Computed values

| formula | space group | case | theory | result |
|---|---|---|---|---|
| Ru₂LaAsN | Cmcm | - | r2SCAN meta-GGA | bulk modulus 173 GPa |
| CuYSrS₃ | Pnma | (101) face | r2SCAN meta-GGA | ionization potential 4.7 eV |
| TaYN₂ | Pnma | - | GGA-PBEsol | volume 12 Å³ per atom |
| NiTi₃Si₃ | C2/m | - | r2SCAN meta-GGA | volume 14 Å³ per atom |